DFT results

formula & symmetry & functional & theoretical absorption edge offset above E_g [eV] & photon energy hν at the 10 per micron onset of direct absorption [eV] & optical absorption coefficient for vertical transitions at a wavelength of 589 nm [per μm] & ideal PCE at 0.5 μm absorber thickness (direct transitions only) [%] \\
\hline
Cd2Si2AsP3 & C2 & r2SCAN shifted to the HSE06 gap & 0.65 & 2.96 & 0.012 & 8.4 \\
Tl2Ag2NpSe4 & C2/m & r2SCAN+rVV10 shifted to the HSE06 gap & 0.29 & 2.12 & 9.5 & 22.5 \\
HgCdAt4 & P-4m2 & r2SCAN+rVV10 shifted to the HSE06 gap & 0.05 & 2.65 & 4.3 & 29.3 \\
HfTiI6 & C2/m & r2SCAN+U+rVV10 shifted to the HSE06 gap & 0.14 & 1.93 & 16 & 23.7 \\